[r2SCAN meta-GGA] hexagonal Sc₃AlN₂ (space group P6₃/mmc, No. 194): vib. free energy (50 K) = 60 meV/atom, vib. free energy (100 K) = 59 meV/atom, vib. free energy (200 K) = 51 meV/atom, vib. free energy (298 K) = 35 meV/atom, vib. free energy (600 K) = -51 meV/atom, vib. free energy (1000 K) = -222 meV/atom
[r2SCAN meta-GGA] monoclinic Ge₂P₂S₆ (space group P2₁/c, No. 14): vib. free energy (50 K) = 45 meV/atom, vib. free energy (100 K) = 41 meV/atom, vib. free energy (200 K) = 24 meV/atom, vib. free energy (298 K) = -1 meV/atom, vib. free energy (600 K) = -121 meV/atom, vib. free energy (1000 K) = -337 meV/atom
[r2SCAN meta-GGA] triclinic AgMg₂WO₆ (space group P1, No. 1): vib. free energy (50 K) = 66 meV/atom, vib. free energy (100 K) = 64 meV/atom, vib. free energy (200 K) = 55 meV/atom, vib. free energy (298 K) = 39 meV/atom, vib. free energy (600 K) = -48 meV/atom, vib. free energy (1000 K) = -218 meV/atom
[r²SCAN+U] triclinic Mg₂ScMoO₆ (space group P1, No. 1): vib. free energy (50 K) = 71 meV/atom, vib. free energy (100 K) = 70 meV/atom, vib. free energy (200 K) = 64 meV/atom, vib. free energy (298 K) = 51 meV/atom, vib. free energy (600 K) = -25 meV/atom, vib. free energy (1000 K) = -181 meV/atom
[r²SCAN+rVV10] tetragonal Bi₂OSe₂ (space group P4/nmm, No. 129): vib. free energy (50 K) = 26 meV/atom, vib. free energy (100 K) = 19 meV/atom, vib. free energy (200 K) = -7 meV/atom, vib. free energy (298 K) = -44 meV/atom, vib. free energy (600 K) = -201 meV/atom, vib. free energy (1000 K) = -468 meV/atom
[r2SCAN meta-GGA] Li2TaO3 (space group Immm): vib. free energy (50 K) = 69 meV/atom, vib. free energy (100 K) = 67 meV/atom, vib. free energy (200 K) = 60 meV/atom, vib. free energy (298 K) = 46 meV/atom, vib. free energy (600 K) = -33 meV/atom, vib. free energy (1000 K) = -193 meV/atom
[r2SCAN meta-GGA] hexagonal SrGaPO (space group P6₃mc, No. 186): vib. free energy (50 K) = 46 meV/atom, vib. free energy (100 K) = 43 meV/atom, vib. free energy (200 K) = 29 meV/atom, vib. free energy (298 K) = 6 meV/atom, vib. free energy (600 K) = -106 meV/atom, vib. free energy (1000 K) = -312 meV/atom
[r2SCAN meta-GGA] monoclinic Na₂Ba₂B₁₀O₁₇(OH)₂ (space group C2, No. 5): vib. free energy (50 K) = 124 meV/atom, vib. free energy (100 K) = 123 meV/atom, vib. free energy (200 K) = 117 meV/atom, vib. free energy (298 K) = 106 meV/atom, vib. free energy (600 K) = 46 meV/atom, vib. free energy (1000 K) = -80 meV/atom
[r²SCAN+rVV10] orthorhombic CsCuS (space group Cmcm, No. 63): vib. free energy (50 K) = 24 meV/atom, vib. free energy (100 K) = 16 meV/atom, vib. free energy (200 K) = -13 meV/atom, vib. free energy (298 K) = -53 meV/atom, vib. free energy (600 K) = -219 meV/atom, vib. free energy (1000 K) = -499 meV/atom
[r²SCAN+rVV10] rhombohedral tristrontium dibismuthide (Sr₃Bi₂) (space group R3̄, No. 148): vib. free energy (50 K) = 14 meV/atom, vib. free energy (100 K) = 5 meV/atom, vib. free energy (200 K) = -29 meV/atom, vib. free energy (298 K) = -74 meV/atom, vib. free energy (600 K) = -258 meV/atom, vib. free energy (1000 K) = -563 meV/atom
[r²SCAN+rVV10] MgCd7Te8 (space group F-43m): vib. free energy (50 K) = 18 meV/atom, vib. free energy (100 K) = 10 meV/atom, vib. free energy (200 K) = -21 meV/atom, vib. free energy (298 K) = -64 meV/atom, vib. free energy (600 K) = -239 meV/atom, vib. free energy (1000 K) = -531 meV/atom
[r2SCAN meta-GGA] monoclinic Mg₂BN₂Br (space group C2/c, No. 15): vib. free energy (50 K) = 81 meV/atom, vib. free energy (100 K) = 79 meV/atom, vib. free energy (200 K) = 68 meV/atom, vib. free energy (298 K) = 50 meV/atom, vib. free energy (600 K) = -38 meV/atom, vib. free energy (1000 K) = -209 meV/atom
[r2SCAN meta-GGA] CaAuIn2 (space group Cmcm): vib. free energy (50 K) = 19 meV/atom, vib. free energy (100 K) = 12 meV/atom, vib. free energy (200 K) = -16 meV/atom, vib. free energy (298 K) = -56 meV/atom, vib. free energy (600 K) = -222 meV/atom, vib. free energy (1000 K) = -503 meV/atom
[r2SCAN meta-GGA] wurtzstannite Cu₂HgGeS₄: vib. free energy (50 K) = 35 meV/atom, vib. free energy (100 K) = 30 meV/atom, vib. free energy (200 K) = 10 meV/atom, vib. free energy (298 K) = -20 meV/atom, vib. free energy (600 K) = -153 meV/atom, vib. free energy (1000 K) = -390 meV/atom
[r2SCAN meta-GGA] rhombohedral La₃ScO₆ (space group R3̄, No. 148): vib. free energy (50 K) = 51 meV/atom, vib. free energy (100 K) = 50 meV/atom, vib. free energy (200 K) = 38 meV/atom, vib. free energy (298 K) = 18 meV/atom, vib. free energy (600 K) = -82 meV/atom, vib. free energy (1000 K) = -273 meV/atom
[r²SCAN+rVV10] monoclinic Cd₂Sn₂SbP₃ (space group C2, No. 5): vib. free energy (50 K) = 32 meV/atom, vib. free energy (100 K) = 26 meV/atom, vib. free energy (200 K) = 5 meV/atom, vib. free energy (298 K) = -28 meV/atom, vib. free energy (600 K) = -169 meV/atom, vib. free energy (1000 K) = -415 meV/atom
[r2SCAN meta-GGA] SrZrTeO6 (space group P-31c): vib. free energy (50 K) = 67 meV/atom, vib. free energy (100 K) = 66 meV/atom, vib. free energy (200 K) = 56 meV/atom, vib. free energy (298 K) = 38 meV/atom, vib. free energy (600 K) = -50 meV/atom, vib. free energy (1000 K) = -222 meV/atom
[r2SCAN meta-GGA] rhombohedral CaTi(SO₄)₃ (space group R3c, No. 161): vib. free energy (50 K) = 94 meV/atom, vib. free energy (100 K) = 93 meV/atom, vib. free energy (200 K) = 84 meV/atom, vib. free energy (298 K) = 69 meV/atom, vib. free energy (600 K) = -7 meV/atom, vib. free energy (1000 K) = -160 meV/atom
[r2SCAN meta-GGA] BeGeAsP (space group Cc): vib. free energy (50 K) = 56 meV/atom, vib. free energy (100 K) = 54 meV/atom, vib. free energy (200 K) = 43 meV/atom, vib. free energy (298 K) = 24 meV/atom, vib. free energy (600 K) = -74 meV/atom, vib. free energy (1000 K) = -259 meV/atom
[r2SCAN meta-GGA] rhombohedral MgCr₂SnSe₆ (space group R3, No. 146): vib. free energy (50 K) = 30 meV/atom, vib. free energy (100 K) = 26 meV/atom, vib. free energy (200 K) = 7 meV/atom, vib. free energy (298 K) = -23 meV/atom, vib. free energy (600 K) = -157 meV/atom, vib. free energy (1000 K) = -395 meV/atom
[r²SCAN+rVV10] monoclinic SbBrO₂F₆ (space group P2/c, No. 13): vib. free energy (50 K) = 57 meV/atom, vib. free energy (100 K) = 53 meV/atom, vib. free energy (200 K) = 38 meV/atom, vib. free energy (298 K) = 13 meV/atom, vib. free energy (600 K) = -99 meV/atom, vib. free energy (1000 K) = -303 meV/atom
[r2SCAN meta-GGA] orthorhombic SrLa₂O₄ (space group Pnma, No. 62): vib. free energy (50 K) = 43 meV/atom, vib. free energy (100 K) = 40 meV/atom, vib. free energy (200 K) = 25 meV/atom, vib. free energy (298 K) = 1 meV/atom, vib. free energy (600 K) = -115 meV/atom, vib. free energy (1000 K) = -326 meV/atom
[r2SCAN meta-GGA] orthorhombic PtGeS (space group Pca2₁, No. 29): vib. free energy (50 K) = 41 meV/atom, vib. free energy (100 K) = 39 meV/atom, vib. free energy (200 K) = 25 meV/atom, vib. free energy (298 K) = 1 meV/atom, vib. free energy (600 K) = -112 meV/atom, vib. free energy (1000 K) = -321 meV/atom
[r2SCAN meta-GGA] hexagonal Sm₃NiAlS₇ (space group P6₃, No. 173): vib. free energy (50 K) = 38 meV/atom, vib. free energy (100 K) = 35 meV/atom, vib. free energy (200 K) = 19 meV/atom, vib. free energy (298 K) = -8 meV/atom, vib. free energy (600 K) = -130 meV/atom, vib. free energy (1000 K) = -351 meV/atom
[r2SCAN meta-GGA] CsGaH4 (space group Pnma): vib. free energy (50 K) = 126 meV/atom, vib. free energy (100 K) = 122 meV/atom, vib. free energy (200 K) = 106 meV/atom, vib. free energy (298 K) = 85 meV/atom, vib. free energy (600 K) = -8 meV/atom, vib. free energy (1000 K) = -177 meV/atom
[r2SCAN meta-GGA] cubic La₃Al₅O₁₂ (space group Ia3̄d, No. 230): vib. free energy (50 K) = 75 meV/atom, vib. free energy (100 K) = 74 meV/atom, vib. free energy (200 K) = 67 meV/atom, vib. free energy (298 K) = 54 meV/atom, vib. free energy (600 K) = -20 meV/atom, vib. free energy (1000 K) = -174 meV/atom
[r2SCAN meta-GGA] KBPO4F (space group Cc): vib. free energy (50 K) = 98 meV/atom, vib. free energy (100 K) = 97 meV/atom, vib. free energy (200 K) = 88 meV/atom, vib. free energy (298 K) = 74 meV/atom, vib. free energy (600 K) = 0.0 meV/atom, vib. free energy (1000 K) = -148 meV/atom
[r²SCAN+U] Magnéli phase V₅O₉ (space group P1̄, No. 2): vib. free energy (50 K) = 70 meV/atom, vib. free energy (100 K) = 69 meV/atom, vib. free energy (200 K) = 63 meV/atom, vib. free energy (298 K) = 50 meV/atom, vib. free energy (600 K) = -25 meV/atom, vib. free energy (1000 K) = -181 meV/atom
[r2SCAN meta-GGA] monoclinic Cu₂(PO₄)F (space group C2/c, No. 15): vib. free energy (50 K) = 78 meV/atom, vib. free energy (100 K) = 76 meV/atom, vib. free energy (200 K) = 66 meV/atom, vib. free energy (298 K) = 50 meV/atom, vib. free energy (600 K) = -35 meV/atom, vib. free energy (1000 K) = -200 meV/atom
[r²SCAN+rVV10] rhombohedral K₃Tl₅Br₈ (space group R3̄m, No. 166): vib. free energy (50 K) = 10 meV/atom, vib. free energy (100 K) = -2 meV/atom, vib. free energy (200 K) = -42 meV/atom, vib. free energy (298 K) = -94 meV/atom, vib. free energy (600 K) = -298 meV/atom, vib. free energy (1000 K) = -628 meV/atom
[r2SCAN meta-GGA] full-Heusler Co₂TiGa: vib. free energy (50 K) = 40 meV/atom, vib. free energy (100 K) = 39 meV/atom, vib. free energy (200 K) = 27 meV/atom, vib. free energy (298 K) = 4 meV/atom, vib. free energy (600 K) = -105 meV/atom, vib. free energy (1000 K) = -310 meV/atom
[r2SCAN meta-GGA] Ti3Pt4Bi2Sb2 (space group I-42m): vib. free energy (50 K) = 28 meV/atom, vib. free energy (100 K) = 23 meV/atom, vib. free energy (200 K) = 2 meV/atom, vib. free energy (298 K) = -31 meV/atom, vib. free energy (600 K) = -173 meV/atom, vib. free energy (1000 K) = -422 meV/atom